Simulation summary

r2SCAN+rVV10 run on Cu (111), bare, reaction BuCHCH2 → C6H11* + H* (by C-H scission; BuCHCH2 = 1-hexene), cell footprint 0.88 nm² finished: q_Bader of the reacting Cu atom at the transition state = 0.15 e, q_Bader of the reacting C atom at the transition state = -0.09 e, q_Bader of the reacting H atom at the transition state = -0.14 e